DFT results

Q: What does r2SCAN give for a magnesium-for-scandium substitution paired with a nitrogen-for-oxygen substitution in C-type scandium oxide (charge +3, C1 symmetry, local vibrational mode: the 2nd highest of 2, an asymmetric O-N-O stretch) (remark: its lab check passed, but had no case like this)?
A: The harmonic wavenumber is 909 cm-1, the harmonic wavenumber (¹⁵N in place of ¹⁴N at the defect's N) is 891 cm-1 and the harmonic wavenumber (¹⁸O in place of ¹⁶O at an O 1.39 Å from the defect's N) is 894 cm-1.